Formula  Theory  Remark  Result
bismuth oxybromide/zirconium triselenide bilayer  HSE06 with r2SCAN's spin-orbit shift  -  calculated energy gap of ZrSe₃ 1.22 eV; calculated energy gap of BiOBr 3.08 eV
ZrNI on PtO2  HSE06 with r2SCAN's spin-orbit shift  unreliable, as it has next to no gap  calculated energy gap of PtO₂ 3.43 eV; calculated energy gap of ZrNI 1.17 eV